HISS run on interstitial O near the interface of amorphous Al2O3 on amorphous SiO2, 0.9 Å into the amorphous Al2O3 from interface 2, bonded to 4 Al at charge +2, bonded to 4 Al at charge -2 (remark: one site in one model; a metastable level in HSE06; the defect moves or rebonds away from this site; not converged with the cell's size; an unsure charge correction; the same calculation in HSE06 missed its lab check) finished: +2/+1 CTL referenced to the VBM of amorphous Al2O3 = 1.22 eV
DFT-HSE06 run on an As vacancy near the interface of Al2O3 on cation-terminated In0.5Ga0.5As(001), 2.0 Å into the In0.5Ga0.5As from interface 1, the upper cation-terminated (001) face of In0.5Ga0.5As against Al2O3, at a site bonded to 2 Ga + 2 In (remark: one site in one model; one charge is only metastable; includes a wider rearrangement of the stack; this method missed its lab check) finished: 0/-1 CTL referenced to the VBM of amorphous Al2O3 = 2.92 eV, conduction band minimum of amorphous Al2O3 minus the (0/-1) charge transition level = 2.51 eV, trap energy ET − EV for the -1/-2 transition, with respect to the In0.5Ga0.5As valence band = 1.93 eV, EC − Et (-1/-2, In0.5Ga0.5As) = -1.42 eV, -1/-2 CTL referenced to the VBM of amorphous Al2O3 = 4.31 eV, conduction band minimum of amorphous Al2O3 minus the (-1/-2) charge transition level = 1.13 eV